Simulation summary

(10$\bar{1}$1)-oriented GdBN$_{2}$ surface (space group R$\bar{3}$c), against: InP | band alignment (HSE06, as a correction to r2SCAN+rVV10) | HSE06 CBO vs. InP 1.68 eV | E$_{v}$(InP) − E$_{v}$ at the HSE06 level 0.19 eV | HSE06 min(CBO, VBO) vs. InP 0.19 eV
HfSiO4 (space group I41/amd), (100) surface | band alignment (HSE06, as a correction to r2SCAN) | HSE06 CBO vs. InP 2.33 eV | E$_{v}$(InP) − E$_{v}$ at the HSE06 level 3.56 eV | limiting band-offset barrier for carriers from InP at the most stable face (HSE06) 2.33 eV
(110)-oriented zircon scandium vanadate surface, atoms: as cut, against: InP | band alignment (HSE06, as a correction to r2SCAN+rVV10) | HSE06 CBO vs. InP -0.45 eV | E$_{v}$(InP) − E$_{v}$ at the HSE06 level 3.20 eV | HSE06 min(CBO, VBO) vs. InP -0.45 eV
(100)-oriented Sc$_{2}$GeO$_{5}$ surface (space group C2/c) | band alignment (HSE06, as a correction to r2SCAN) (remark: about 0.8 eV less on a face of like energy) | HSE06 CBO vs. InP 2.77 eV
(010)-oriented TlAlSiO$_{4}$ surface (space group P2$_{1}$/c) | band alignment (HSE06, as a correction to r2SCAN) | HSE06 CBO vs. InP 1.31 eV | E$_{v}$(InP) − E$_{v}$ at the HSE06 level 2.16 eV | limiting band-offset barrier for carriers from InP at the most stable face (HSE06) 1.31 eV
huanzalaite (magnesium tungstate), (010) surface | band alignment (HSE06, as a correction to r2SCAN+U) | HSE06 CBO vs. InP 1.05 eV | E$_{v}$(InP) − E$_{v}$ at the HSE06 level 2.45 eV | limiting band-offset barrier for carriers from InP at the most stable face (HSE06) 1.05 eV
CaWO4 (space group I41/a), (001) surface | band alignment (HSE06, as a correction to r2SCAN+U) | HSE06 CBO vs. InP 1.23 eV | E$_{v}$(InP) − E$_{v}$ at the HSE06 level 3.10 eV | limiting band-offset barrier for carriers from InP at the most stable face (HSE06) 1.23 eV